Simulation summary

With HSE06 on r2SCAN geometries, we obtain for an O atom (bonded to 1 In, 2 Ga and 1 Zn; 3.14 Å from the defect) at interstitial H (charge -1; as H on metal; nearest metals Zn at 1.7 Å, Ga at 1.8 Å, Zn at 2.2 Å, Ga at 2.9 Å and Ga at 3.1 Å) in amorphous InGaZnO4 of low density (5.53 g/cm³) (remark: such values missed their lab check; a learned potential made the glass; usually not the lowest form at this charge) an oxygen-17 quadrupolar coupling C_Q of 2.92 MHz.